Calculated properties

Calculations on GeCo (space group Pm-3m, No. 221) (AFM stacking of FM (001) layers) with DFT-PBE yield a net moment of 0.00 μB per atom.

Calculations on KVH3 (space group Pm-3m) with DFT-PBE yield a net moment of 0.00 μB per atom.

With DFT-PBE, we obtain for Co₂NiGaN (space group P4/mmm, No. 123) a net moment of 0.29 μB per atom.

Calculations on Cd₂Re₂O₇ (space group Fd-3m, No. 227) with DFT-PBEsol yield a net moment of 0.09 μB per atom.

With LAK, we obtain for LiMg₂Co₃O₈ (space group R3m, No. 160) a net moment of 0.68 μB per atom.

Calculations on a two-dimensional (2D) nanosheet of CoBr₂ (uniaxial strain εxx = +2.4%, x ∥ shortest lattice vector) with revPBE yield a net moment of 1.00 μB per atom.

Calculations on Ba₂PrSbO₆ (space group Fm-3m, No. 225) ((110) biaxial strain, ε = +0.8%) with DFT-PBEsol yield a net moment of 0.20 μB per atom.

Calculations on Na₂FeP₂O₇ (space group P-42₁m, No. 113) with PBE+U yield a net moment of 0.00 μB per atom.